| crystal | symmetry | case | method | remark | separation of the platinum–silicon neighbours most extended by the load when sheared to 0% strain [Å] | separation of the platinum–silicon neighbours most extended by the load when sheared to 1.4% strain [Å] | separation of the platinum–silicon neighbours most extended by the load when sheared to 3.5% strain [Å] | separation of the platinum–silicon neighbours most extended by the load when sheared to 7% strain [Å] | separation of the platinum–silicon neighbours most extended by the load when sheared to 10.5% strain [Å] | separation of the platinum–silicon neighbours most extended by the load when sheared to 14% strain [Å] |
|---|---|---|---|---|---|---|---|---|---|---|
| platinum monosilicide (PtSi) | Pnma, no. 62 | MnP-type, b < a < c, (010)[100] shear, all other stress components relaxed | r2SCAN meta-GGA | in r2SCAN the structure is unstable, or nearly so, even before it's strained | 2.665 | 2.689 | 2.732 | 2.818 | 2.918 | 3.026 |